Calculated properties

Calculations on monoclinic ordered Ga0.75In0.25As0.75Sb0.25 (space group Cm) with r2SCAN yield an average volume per atom of 26 Å^3/atom.
Experiment gives unstrained CsH2PO4 (P21/m) a static permittivity of 6.15 (285 K, at 9.5 GHz). With r2SCAN, we obtain for monoclinic CDP (space group P2_1) (-1.6% biaxial strain in the (001) plane) a static ε_r of 6.